Simulation summary

With r2SCAN+rVV10, we obtain for a gain peak (mostly the umbrella of CH3 bonded to C; the 2nd highest in wavenumber of 3 such) in the infrared difference spectrum (after less before, reacting groups only, field normal to the surface, 20 cm-1 line width) of the step ZnEt2 → ZnEt* + Et* on pristine Mo(110) (1.1 nm² cell) (remark: not checked against measurements; the product may have lower forms) a height-matched single-line IR intensity gained per simulation cell of 1.4 km/mol.
Calculations on a gain peak (mostly the O-H stretch of hydrogen-bonded OH bonded to Si; the lower in wavenumber of 2 such) in the infrared difference spectrum (after less before, reacting groups only, field normal to the surface, 20 cm-1 line width) of the step O-H* + SiMe3(NMe2) → O-SiMe3* + HNMe2 on α-quartz SiO2(0001) with 9.7 geminal silanols per nm² (1.4 nm² cell) with r2SCAN+rVV10 (remark: not checked against measurements; the product may have lower forms) yield a height-matched single-line IR intensity gained per simulation cell of 6.6 km/mol.